Computed values

Within HSE06, Ba2SH2 (#139) is found to have a calculated band gap of 3.34 eV.
Within HSE06, Zr2N2Se (#194) is found to have a calculated band gap of 1.14 eV.
Within N12, Ni3InSn2 (P6/mmm) is found to have a calculated band gap of 0.00 eV.
Within HSE06, BaYBS4 (C2/m) is found to have a calculated band gap of 2.55 eV.